Computed values

compound & symmetry & case & functional & result \\
\hline
MgMoO4 & I41/amd & electrons & r²SCAN + spin-orbit coupling & (PF/τ)_max (300 K, abs(S) ≥ 100 μV/K) 6.8 ×10¹⁰ W/(m K² s) \\
Ag$_2$Mn$_2$AlS$_6$ (silver manganese aluminum sulfide) & No. 12 & at 300 K & r2SCAN & median group velocity of heat-carrying phonons along the direction of lowest thermal conductivity 1.1 km/s; median phonon lifetime (heat-carrying modes, minimum-κ direction) 0.83 ps \\
LaRhAs & I41md & - & r2SCAN & phonon contribution to the Helmholtz free energy (T = 50 K) 22 meV/atom; phonon contribution to the Helmholtz free energy (T = 100 K) 16 meV/atom; phonon contribution to the Helmholtz free energy (T = 200 K) -9 meV/atom; phonon contribution to the Helmholtz free energy (T = 298 K) -47 meV/atom; phonon contribution to the Helmholtz free energy (T = 600 K) -204 meV/atom; phonon contribution to the Helmholtz free energy (T = 1000 K) -473 meV/atom \\
Cu$_2$ZnSiTe$_2$Se$_2$ & No. 42 & - & r2SCAN & static dielectric constant 12.3 \\
orthorhombic Ca$_2$Si & - & hole carriers & HSE06 + spin-orbit coupling & Seebeck coefficient at 600 K and a carrier concentration of 1e+18 cm⁻³ 535 μV/K; Seebeck coefficient at 600 K and a carrier concentration of 1e+19 cm⁻³ 342 μV/K; Seebeck coefficient at 600 K and a carrier concentration of 1e+20 cm⁻³ 159 μV/K; Seebeck coefficient at 600 K and a carrier concentration of 1e+21 cm⁻³ 45 μV/K \\
La$_2$ZrS$_5$ (lanthanum zirconium sulfide) & No. 62 & at 600 K & r2SCAN & a-axis κ$_{ph}$ within one 100 nm crystallite 0.82 W/mK; lattice thermal conductivity along the b axis within a single 100 nm grain 1.3 W/mK; c-axis lattice thermal conductivity of a single 100 nm grain 1.0 W/mK \\
BaSi(PO$_4$)$_2$ & No. 12 & - & r2SCAN & average phonon frequency of the Ba atoms 96 cm⁻¹; average phonon frequency of the Si atoms 505 cm⁻¹; average phonon frequency of the P atoms 665 cm⁻¹; average phonon frequency of the O atoms 549 cm⁻¹ \\
TiGeTe$_6$ & No. 12 & at 600 K & r²SCAN+rVV10 & frequency at 50% cumulative lattice thermal conductivity for 100 nm grains 40 cm⁻¹; frequency at 90% cumulative lattice thermal conductivity for 100 nm grains 93 cm⁻¹ \\